First-principles data

| Formula | Symmetry | System | Method | Result |
|---|---|---|---|---|
| MnCu2Pt2Pd4 | Imm2, orthorhombic | - | LDA | net magnetization 0.47 μB/atom |
| Si3N | Cmmm, orthorhombic | at 3 GPa | HSEsol | computed energy gap 0.00 eV |